Relaxed structures from a DFT study of atomic Cl adsorbed on Al/Co-terminated CoAl(110) precovered with 6.6 H per nm²

They can include metastable forms and reference structures, such as a clean host or a free molecule. Learned potentials proposed many of the starting structures, and made any amorphous part.

A slab (Al32ClCo32H6), relaxed in rev-vdW-DF2 with the first 32 atoms held:
71
Lattice="9.8332 0 0 -3.2777 9.2708 0 0 0 20" pbc="T T F"
Al 0 0 6
Co 2.458 0 6
Al 4.917 0 6
Co 7.375 0 6
Co -0.819 2.318 6
Al 1.639 2.318 6
Co 4.097 2.318 6
Al 6.555 2.318 6
Al -1.639 4.635 6
Co 0.819 4.635 6
Al 3.278 4.635 6
Co 5.736 4.635 6
Co -2.458 6.953 6
Al 0 6.953 6
Co 2.458 6.953 6
Al 4.917 6.953 6
Co 0.819 1.159 8.007
Al 3.278 1.159 8.007
Co 5.736 1.159 8.007
Al 8.194 1.159 8.007
Al 0 3.477 8.007
Co 2.458 3.477 8.007
Al 4.917 3.477 8.007
Co 7.375 3.477 8.007
Co -0.819 5.794 8.007
Al 1.639 5.794 8.007
Co 4.097 5.794 8.007
Al 6.555 5.794 8.007
Al -1.639 8.112 8.007
Co 0.819 8.112 8.007
Al 3.278 8.112 8.007
Co 5.736 8.112 8.007
Co 2.464 0 10.006
Al 4.914 0.002 9.995
Co 7.373 0 10.006
Al 1.641 2.317 10.033
Co 4.099 2.312 10.006
Al 6.555 2.317 10.019
Co 9.002 2.317 10.015
Al -1.631 4.63 10.027
Co 0.817 4.646 10.016
Al 3.285 4.639 9.986
Co 5.748 4.636 10.025
Co 7.378 6.941 10.025
Al 0 6.954 10.019
Co 2.458 6.954 10.006
Al 4.912 6.956 9.999
Al 6.554 9.262 9.986
Co 0.769 1.063 11.967
Co 5.703 1.119 12.005
Co 7.435 3.447 12.047
Al 4.93 3.455 12.049
Co 2.532 3.556 11.967
Co -0.772 5.748 12.047
Co 4.099 5.78 11.993
Al -1.614 8.107 12.049
Co 5.75 8.115 11.993
Co 0.846 8.156 12.005
Al 8.18 1.134 12.067
Al 3.214 1.204 12.127
Al 0.107 3.401 12.082
Al 1.658 5.816 12.067
Al 6.515 5.823 12.062
Al 3.291 8.102 12.067
H 6.688 2.142 12.93
H 0.211 6.887 12.931
H 4.97 6.915 12.945
H 4.758 0.112 13.013
H 9.663 0.069 12.998
H 3.155 4.774 12.998
Cl 7.737 4.959 13.888

A slab (Al32ClCo32H6), relaxed in rev-vdW-DF2 with the first 32 atoms held:
71
Lattice="9.8332 0 0 -3.2777 9.2708 0 0 0 20" pbc="T T F"
Al 0 0 6
Co 2.458 0 6
Al 4.917 0 6
Co 7.375 0 6
Co -0.819 2.318 6
Al 1.639 2.318 6
Co 4.097 2.318 6
Al 6.555 2.318 6
Al -1.639 4.635 6
Co 0.819 4.635 6
Al 3.278 4.635 6
Co 5.736 4.635 6
Co -2.458 6.953 6
Al 0 6.953 6
Co 2.458 6.953 6
Al 4.917 6.953 6
Co 0.819 1.159 8.007
Al 3.278 1.159 8.007
Co 5.736 1.159 8.007
Al 8.194 1.159 8.007
Al 0 3.477 8.007
Co 2.458 3.477 8.007
Al 4.917 3.477 8.007
Co 7.375 3.477 8.007
Co -0.819 5.794 8.007
Al 1.639 5.794 8.007
Co 4.097 5.794 8.007
Al 6.555 5.794 8.007
Al -1.639 8.112 8.007
Co 0.819 8.112 8.007
Al 3.278 8.112 8.007
Co 5.736 8.112 8.007
Co 2.458 0 10.021
Al 4.916 0 10.017
Al 9.828 0.003 10.001
Co -0.817 2.315 10.01
Al 1.633 2.324 10.004
Co 4.097 2.319 10.005
Al 6.555 2.305 9.986
Al -1.637 4.633 10.046
Co 0.813 4.637 10.014
Al 3.279 4.635 10.004
Co 5.734 4.629 10.005
Al 4.927 6.944 10.001
Co -2.453 6.956 10.02
Al 0.006 6.963 10.01
Co 2.464 6.963 10.013
Co 4.099 9.262 10.01
Co 0.827 1.181 12.001
Al 3.291 1.17 12.042
Co 5.753 1.172 12.005
Co 7.311 3.369 11.966
Co 2.447 3.467 12.008
Co -0.718 5.84 12
Al 1.701 5.769 12.04
Co 4.129 5.79 12.008
Co 0.857 8.091 12.042
Co 5.74 8.079 11.996
Al 8.21 1.131 12.081
Al -0.055 3.497 12.111
Al 4.903 3.47 12.074
Al 6.607 5.735 12.069
Al 3.3 8.112 12.066
Al -1.682 8.152 12.058
H 1.848 9.186 12.943
H 1.719 2.257 12.985
H 6.373 2.401 13.017
H 3.404 4.545 12.964
H 4.801 7.042 12.985
H -3.219 9.225 12.953
Cl -0.459 7.227 13.877

A slab (Al32ClCo32H6), relaxed in rev-vdW-DF2 with the first 32 atoms held:
71
Lattice="9.8332 0 0 -3.2777 9.2708 0 0 0 20" pbc="T T F"
Al 0 0 6
Co 2.458 0 6
Al 4.917 0 6
Co 7.375 0 6
Co -0.819 2.318 6
Al 1.639 2.318 6
Co 4.097 2.318 6
Al 6.555 2.318 6
Al -1.639 4.635 6
Co 0.819 4.635 6
Al 3.278 4.635 6
Co 5.736 4.635 6
Co -2.458 6.953 6
Al 0 6.953 6
Co 2.458 6.953 6
Al 4.917 6.953 6
Co 0.819 1.159 8.007
Al 3.278 1.159 8.007
Co 5.736 1.159 8.007
Al 8.194 1.159 8.007
Al 0 3.477 8.007
Co 2.458 3.477 8.007
Al 4.917 3.477 8.007
Co 7.375 3.477 8.007
Co -0.819 5.794 8.007
Al 1.639 5.794 8.007
Co 4.097 5.794 8.007
Al 6.555 5.794 8.007
Al -1.639 8.112 8.007
Co 0.819 8.112 8.007
Al 3.278 8.112 8.007
Co 5.736 8.112 8.007
Al 0.002 0.001 10.045
Al 4.911 0.004 10.001
Co -0.814 2.323 10.005
Al 1.65 2.322 9.986
Co 4.106 2.319 10.01
Al 6.568 2.311 10.001
Al -1.638 4.635 10.005
Co 0.818 4.635 10.006
Al 3.277 4.636 10.017
Co 5.729 4.627 10.013
Al 4.909 6.945 10.009
Al -0.007 6.956 10.003
Co 2.458 6.955 10.021
Co 7.371 6.96 10.015
Co -0.817 9.269 10.01
Co 4.095 9.265 10.021
Co 5.769 1.166 11.996
Co 0.9 1.254 11.965
Co 7.39 3.448 12.008
Co 2.454 3.455 12.005
Al 6.601 5.744 12.039
Co -0.811 5.807 12.008
Al 1.632 5.779 12.046
Co 4.133 5.764 12.041
Co 5.727 8.001 11.998
Co 0.803 8.095 12
Al 8.267 1.13 12.069
Al 3.309 1.153 12.078
Al 0.003 3.492 12.077
Al 4.926 3.454 12.065
Al 3.224 8.139 12.06
Al -1.679 8.158 12.111
H 3.431 4.465 12.943
H 6.435 2.396 12.985
H 1.503 2.458 13.016
H -1.513 4.55 12.965
H -0.127 7.047 12.983
H 1.698 9.232 12.953
Cl 4.502 7.295 13.876

A slab (Al32ClCo32H6), relaxed in rev-vdW-DF2 with the first 32 atoms held:
71
Lattice="9.8332 0 0 -3.2777 9.2708 0 0 0 20" pbc="T T F"
Al 0 0 6
Co 2.458 0 6
Al 4.917 0 6
Co 7.375 0 6
Co -0.819 2.318 6
Al 1.639 2.318 6
Co 4.097 2.318 6
Al 6.555 2.318 6
Al -1.639 4.635 6
Co 0.819 4.635 6
Al 3.278 4.635 6
Co 5.736 4.635 6
Co -2.458 6.953 6
Al 0 6.953 6
Co 2.458 6.953 6
Al 4.917 6.953 6
Co 0.819 1.159 8.007
Al 3.278 1.159 8.007
Co 5.736 1.159 8.007
Al 8.194 1.159 8.007
Al 0 3.477 8.007
Co 2.458 3.477 8.007
Al 4.917 3.477 8.007
Co 7.375 3.477 8.007
Co -0.819 5.794 8.007
Al 1.639 5.794 8.007
Co 4.097 5.794 8.007
Al 6.555 5.794 8.007
Al -1.639 8.112 8.007
Co 0.819 8.112 8.007
Al 3.278 8.112 8.007
Co 5.736 8.112 8.007
Co 2.452 0.014 10.009
Al 4.921 0.012 10.009
Co 7.381 -0.001 10.018
Al 1.627 2.325 9.998
Co 4.089 2.316 10.012
Al 6.547 2.309 10.008
Co 9.006 2.309 10.014
Co 0.819 4.641 10
Al 3.27 4.644 10.005
Co 5.737 4.636 10.015
Al 8.186 4.629 10.033
Co -2.45 6.945 10.022
Al 4.921 6.946 10.01
Al 0.006 6.972 10.003
Co 2.458 6.955 10.006
Al -3.266 9.261 10.005
Co 0.817 1.185 11.998
Co 5.706 1.197 12.048
Co 7.268 3.431 11.986
Al -0.059 3.527 12.042
Co 2.423 3.49 11.991
Al 4.848 3.512 12.045
Co 4.075 5.81 12.019
Co -0.791 5.862 11.963
Co 5.732 8.092 12.002
Co 0.852 8.182 11.96
Al 8.24 1.117 12.054
Al 3.248 1.183 12.076
Al 1.589 5.83 12.096
Al 6.598 5.77 12.119
Al -1.616 8.119 12.111
Al 3.273 8.111 12.053
H 9.78 0.044 12.956
H 4.707 0.135 12.953
H 1.449 2.462 12.965
H 3.064 4.755 12.961
H 5.044 6.865 12.979
H -0.023 5.696 13.294
Cl 7.025 2.049 13.868

A slab (Al32ClCo32H6), relaxed in rev-vdW-DF2 with the first 32 atoms held:
71
Lattice="9.8332 0 0 -3.2777 9.2708 0 0 0 20" pbc="T T F"
Al 0 0 6
Co 2.458 0 6
Al 4.917 0 6
Co 7.375 0 6
Co -0.819 2.318 6
Al 1.639 2.318 6
Co 4.097 2.318 6
Al 6.555 2.318 6
Al -1.639 4.635 6
Co 0.819 4.635 6
Al 3.278 4.635 6
Co 5.736 4.635 6
Co -2.458 6.953 6
Al 0 6.953 6
Co 2.458 6.953 6
Al 4.917 6.953 6
Co 0.819 1.159 8.007
Al 3.278 1.159 8.007
Co 5.736 1.159 8.007
Al 8.194 1.159 8.007
Al 0 3.477 8.007
Co 2.458 3.477 8.007
Al 4.917 3.477 8.007
Co 7.375 3.477 8.007
Co -0.819 5.794 8.007
Al 1.639 5.794 8.007
Co 4.097 5.794 8.007
Al 6.555 5.794 8.007
Al -1.639 8.112 8.007
Co 0.819 8.112 8.007
Al 3.278 8.112 8.007
Co 5.736 8.112 8.007
Co 2.456 0.001 10.008
Al 4.91 0.005 9.995
Al 9.829 0 10.027
Co -0.822 2.327 10.024
Al 1.647 2.322 9.987
Co 4.1 2.322 10.008
Al 6.564 2.31 10.021
Al -1.638 4.636 10.027
Co 0.811 4.64 10.024
Al 3.275 4.639 9.999
Co 5.738 4.62 10.014
Al 4.912 6.946 9.991
Co -2.449 6.954 10.014
Al -0.008 6.961 10.02
Co 2.455 6.96 10.004
Co 4.088 9.267 10.006
Co 5.724 1.129 12.004
Co 0.867 1.228 11.957
Co 2.463 3.495 11.993
Co 7.34 3.489 12.043
Co -0.858 5.841 12.045
Al 1.643 5.819 12.041
Co 4.086 5.791 12.003
Al 6.517 5.805 12.044
Co 5.677 8.039 11.969
Co 0.828 8.145 12.002
Al 8.236 1.104 12.083
Al 3.278 1.172 12.081
Al 0.037 3.463 12.071
Al 4.9 3.467 12.064
Al 3.263 8.109 12.083
Al -1.701 8.176 12.114
H 6.34 2.394 12.94
H -0.168 7.155 12.936
H 1.557 2.413 12.977
H 3.365 4.569 12.967
H 4.738 7.037 12.988
H 1.731 9.202 13.006
Cl -1.187 4.327 13.897

A slab (Al32Co32H6), relaxed in rev-vdW-DF2 with the first 32 atoms held:
70
Lattice="9.8332 0 0 -3.2777 9.2708 0 0 0 20" pbc="T T F"
Al 0 0 6
Co 2.458 0 6
Al 4.917 0 6
Co 7.375 0 6
Co -0.819 2.318 6
Al 1.639 2.318 6
Co 4.097 2.318 6
Al 6.555 2.318 6
Al -1.639 4.635 6
Co 0.819 4.635 6
Al 3.278 4.635 6
Co 5.736 4.635 6
Co -2.458 6.953 6
Al 0 6.953 6
Co 2.458 6.953 6
Al 4.917 6.953 6
Co 0.819 1.159 8.007
Al 3.278 1.159 8.007
Co 5.736 1.159 8.007
Al 8.194 1.159 8.007
Al 0 3.477 8.007
Co 2.458 3.477 8.007
Al 4.917 3.477 8.007
Co 7.375 3.477 8.007
Co -0.819 5.794 8.007
Al 1.639 5.794 8.007
Co 4.097 5.794 8.007
Al 6.555 5.794 8.007
Al -1.639 8.112 8.007
Co 0.819 8.112 8.007
Al 3.278 8.112 8.007
Co 5.736 8.112 8.007
Al 0.003 0.006 10.019
Co 2.466 -0.001 10.009
Co 7.37 0.002 10.011
Co -0.822 2.327 10.009
Al 1.643 2.322 9.996
Co 4.104 2.315 10.011
Al 6.564 2.312 10.011
Co 0.812 4.638 10.011
Al 3.273 4.631 9.996
Co 5.738 4.627 10.009
Al 8.186 4.642 10.011
Al 4.913 6.947 10.019
Co -2.454 6.951 10.011
Al -0.007 6.958 10.012
Co 2.451 6.954 10.009
Al 1.645 9.267 10.012
Co 5.736 8.113 11.943
Co 5.753 1.148 12.012
Co 0.865 1.221 11.968
Co 2.458 3.476 12.001
Co 7.374 3.477 12.01
Co 4.051 5.734 11.967
Co -0.837 5.806 12.012
Co 0.82 8.111 12.01
Al 8.245 1.138 12.119
Al 3.291 1.159 12.078
Al -0.005 3.489 12.075
Al 4.92 3.464 12.074
Al 1.626 5.794 12.078
Al 6.505 5.816 12.119
Al 3.314 8.072 12.124
Al -1.676 8.153 12.124
H 1.568 2.399 12.975
H 6.475 2.375 12.975
H 3.356 4.549 12.972
H -1.559 4.579 12.974
H -0.054 6.994 12.973
H 1.681 9.239 12.973
